Calculated properties

compound	system	theory	remark	Ni 2p3/2 BE (vs. E<sub>F</sub>, one-point calibration to experiment) [eV]
clean (010)-oriented NiSi surface (Pnma convention, b shorter than a and c)	surface Ni atom (bonded to 4 Si, and to S of the adsorbate; 0.2 Å above the adsorbate-free surface's top heavy atom) beside reacted SF4 (split into F2S (on Ni) and 2 × F (on Si)), coverage 0.89 per nm²	PBEsol ΔSCF on r²SCAN+rVV10 geometries	its lab check passed, but had no case like this; the thin slab distorts; the surface is metastable, as it has a lower form; its calibration, in a metal, may not carry over; other products may be lower	853.48